Computed values

Task: estimate the r2SCAN+SOC result for an In-for-Sb substitution in Y5Sb3 (P63/mcm) (1 in 12).
Answer: density of states within about 0.4 eV of the Fermi level 0.722 states/eV per atom

Q: What does DFT-LDA give for a freestanding sheet of NbCr2Se6?
A: The density of states within about 0.4 eV of the Fermi level is 0.628 states/eV per atom, the spin polarisation near the Fermi level is 32.34 % and the largest spin moment on one atom is 2.189 μB.

Task: estimate the r2SCAN+D3(BJ) result for Zr2TaSe6 (R-3).
Answer: density of states within about 0.4 eV of the Fermi level 0.388 states/eV per atom

Q: What does WC give for a Ru-for-Fe substitution in L21 MnFe2Si (1 in 16)?
A: The density of states within about 0.4 eV of the Fermi level is 0.782 states/eV per atom, the spin polarisation near the Fermi level is 83.12 %, the net spin moment of the cell is 24.02 μB and the largest spin moment on one atom is 2.351 μB.